compound, space group, case, method, calculated width of the largest electronic gap close to E_F [eV], calculated energy gap between occupied and unoccupied states [eV]
Se2S, P21, "Sb substituting for Se (site 2 of 2), 1 in 24", GW (G0W0 from r2SCAN), 1.212, 1.212